Computed values

Q: What does LAK on r2SCAN geometries give for an O atom (bonded to 1 In, 1 Ga and 1 Zn; 2.94 Å from the defect) at an O vacancy (charge +2; the missing O was bonded to 2 In, 1 Ga and 1 Zn; nearest metals In at 2.3 Å, In at 2.3 Å, Zn at 2.5 Å, Ga at 2.9 Å and Ga at 3.2 Å) in InGaZnO4 in the amorphous phase (remark: such values missed their lab check; a learned potential made the glass)?
A: The NQCC C_Q for ¹⁷O is 3.89 MHz.